Computed values

Compound; Symmetry; Functional; Result
Fe5Ni7; P4/mmm, No. 123; DFT (r2SCAN); "shear modulus of elasticity 95 GPa; elastic modulus 245 GPa"
Nd5Se7; C2/m; DFT (r2SCAN); "density ρ 6.14 g cm⁻³; energy above the convex hull of competing phases 15 meV/atom; D(EF) 0.13 per eV per atom"